Simulation summary

[r2SCAN+rVV10] Ca2Ge2Bi (space group P4/mbm): ε_2 at 0.5 eV excluding the intraband (Drude) term = 27, ε_2 at 0.75 eV excluding the intraband (Drude) term = 16, ε_2 at 1 eV excluding the intraband (Drude) term = 17, ε_2 at 1.25 eV excluding the intraband (Drude) term = 22, ε_2 at 1.5 eV excluding the intraband (Drude) term = 28, ε_2 at 2 eV excluding the intraband (Drude) term = 25
[r²SCAN] Mn4Fe3Al (space group Immm): elastic constant C44 = 73.0 GPa, elastic constant C55 = 134 GPa, elastic constant C66 = 119 GPa
[r2SCAN+U] NiTiWO6 (space group P-31c): number of 2p electrons per oxygen atom in filled states = 4.9, occupied O 2p band center relative to the valence band maximum = -2.68 eV
[r²SCAN] CaPdO3 (space group P6322): mean net atomic charge of Ca from Bader analysis = 1.63 e, mean net atomic charge of Pd from Bader analysis = 1.42 e, mean net atomic charge of O from Bader analysis = -1.02 e
[r2SCAN+rVV10] C11H16NO5P (space group P21): modulus of rigidity = 7.5 GPa, modulus of elasticity in tension = 19.6 GPa, Poisson's ratio = 0.30, density = 1.46 g/cc, inverse volume compressibility = 14.2 GPa, universal anisotropy index A^U = 2.3
[r2SCAN shifted to the HSE06 gap] Na2VPN4 (space group I-4): RI at 589 nm (polarization ⊥ c) = 2.52, refractive index at 589 nm for light polarized along c = 2.48
[r²SCAN] Ru2ZrIn (space group Fm-3m): incompressibility = 190 GPa
[r2SCAN+rVV10] C8H4Cl2CuN2S4 (space group C2/m): d(log moment)/d(log volume) = 0.11, inverse volume compressibility = 16.7 GPa
[r²SCAN] Sc2Mg3In (space group Fmmm): ΔH_f = -0.18 eV/atom
[r²SCAN] LiZnAsS4 (space group I-4): m_h (∥ ab) = 1.3 m_0, hole effective mass along [001] = 1.6 m_0
[r2SCAN shifted to the HSE06 gap] Cs2NaAl3F12 (space group R-3m): energy at which direct absorption first reaches 1 per micrometre = 9.66 eV, calculated absorption onset energy minus bandgap = 0.21 eV, energy at which direct absorption first reaches 10 per micrometre = 10.65 eV, optical absorption coefficient for vertical transitions at a wavelength of 589 nm = 0.00 per μm, ideal solar cell efficiency for a 0.5 μm thick absorber with direct absorption only = 0.0 %
[r²SCAN] Ti6Zn5Ga (space group Cmmm): N(E_F) = 0.62 per eV per atom